DFT results

With HSE06, we obtain for a neutral N vacancy (site 3 of 4) in ZnAl4GeN6 (Cm) (36-atom cell, from the pure elements) (remark: doubtful: it includes the strain energy of another functional's geometry) a formation energy of 4.12 eV.
Calculations on tetragonal Zr$_3$NbPd$_2$ (110) (P4/mmm, No. 123) (9.5 Å thick film) with r2SCAN+D3(BJ) yield a work function of 3.90 eV.
Calculations on a Zn atom occupying a Ca lattice site (Zn$_{Ca}$) in rhombohedral CaCrF$_6$ (R$\bar{3}$, No. 148) (sublattice concentration 1/4) with r2SCAN+rVV10 yield a net spin moment of the cell of 8 μB and a largest spin moment on one atom of 1.720 μB.
Calculations on rhombohedral Li$_4$ZnN$_2$ (11$\bar{2}$0) (R$\bar{3}$m, No. 166) (3.6 Å thick film) with PBEsol yield an ionization potential of 2.92 eV.
With LDA, we obtain for tetragonal Ta$_4$Rh (110) (I4/m, No. 87) (15.1 Å thick film) a work function of 4.28 eV.
Calculations on a neutral Al vacancy (site 7 of 7) in Al7P6As (R3m) (56-atom cell) with r²SCAN (remark: doubtful: the moment doesn't fit the electron count, so bands are partly filled on this k-mesh) yield a net spin moment of the cell of 1.222 μB and a largest spin moment on one atom of 0.390 μB.
Calculations on a two-dimensional (2D) nanosheet of triclinic PdSe$_6$I$_2$ (P$\bar{1}$, No. 2) (3L) with r2SCAN+D3(BJ) yield a cleavage energy of 0.37 J/m2.
With HSE06+D3, we obtain for a two-dimensional (2D) nanosheet of rhombohedral CaZnAsCl (R$\bar{3}$m, No. 166) (2L) a cleavage energy of 0.18 J/m2.